{"formula": "W", "sg": "Im-3m", "case": "shear plane (110), shear direction [1-10], remaining stresses zero", "xc": "r²SCAN", "length of the most stretched W–W bond at 0% shear strain [Å]": 3.167, "length of the most stretched W–W bond at 1.4% shear strain [Å]": 3.189, "length of the most stretched W–W bond at 3.5% shear strain [Å]": 3.224, "length of the most stretched W–W bond at 7% shear strain [Å]": 3.285, "length of the most stretched W–W bond at 10.5% shear strain [Å]": 3.349, "length of the most stretched W–W bond at 14% shear strain [Å]": 3.416}